According to r²SCAN, substitutional P on the Al site at the Σ3 (111)[1-10] symmetric tilt grain boundary of CsCl-type NiAl (substituted for the most compressed Al atom, one solute atom per 0.57 nm² of grain boundary) (remark: not checked against measurements) has an energy change on moving the solute from a substitutional site in bulk NiAl to the segregation site of -0.36 eV.